{"formula": "(001)-oriented polar orthorhombic Hf0.5Zr0.5O2 (space group Pca2_1) between short-circuited (110)-oriented tungsten electrodes", "case": "8 cation planes thick, ordered alloy, bcc W strained to fit the film, single domain, polarization counted from cubic fluorite, with Ge in place of all the outermost cations at its top interface, polarized toward the top interface, planes counted from the interface that the polarization points away from", "xc": "r2SCAN+rVV10", "remark": "not checked against measurements; an interface reacted", "mean Bader charge per cation in cation plane 1 [e]": 2.44, "mean Bader charge per cation in cation plane 2 [e]": 2.67, "mean Bader charge per cation in cation plane 3 [e]": 2.67, "mean Bader charge per cation in cation plane 4 [e]": 2.67, "mean Bader charge per cation in cation plane 5 [e]": 2.67, "mean Bader charge per cation in cation plane 6 [e]": 2.67}